Simulation summary

DFT-PBEsol run on CaInVF6 (P312), neutral O_i defect, 27-atom host supercell, chemical potentials taken from the elemental phases finished: E_form = -3.0 eV
PET-MAD-S 1.6 (machine-learned potential) run on FrNa2SbS4 (I-42m), P_Sb defect, substituted fraction x = 1/4 finished: substitution energy = -0.6 eV
PET-MAD-S 1.6 (machine-learned potential) run on Ti5Pd3 (P4/mmm), neutral V_Pd defect (site 2 of 2), Ti-rich limit, 32-atom supercell finished: E_form = 1.1 eV
SevenNet-0 (machine-learned potential) run on IrPtNi3Al5 (P4mm), (110) face, slab thickness = 6.2 Å finished: surface energy = 1.3 J/m^2